crystal & space group & method & result \\
\hline
In₄Au₃Ca₂ & Pnma & DFT-r2SCAN & shear modulus G 22.2 GPa; E 59.9 GPa; Poisson's ratio ν 0.35; density 8.90 g cm⁻³; bulk modulus under hydrostatic loading 67.5 GPa; universal anisotropy index A^U 0.40 \\
PuB2 & P6/mmm & DFT-r2SCAN & reflectance at 450 nm 51 %; reflectance at 550 nm 57 %; reflectance at 633 nm 57 %; reflectance at 650 nm 58 % \\
Pa₂CmO₆ & P3̄m1 & DFT-r2SCAN & mean atomic volume 13.7 Å3/atom \\
Zn₃HgS₄ & Pmn2₁ & DFT-r2SCAN & a-axis hole mass mh,a 0.64 mₑ; hole effective mass along b 1.1 mₑ; mh* along c 1.6 mₑ \\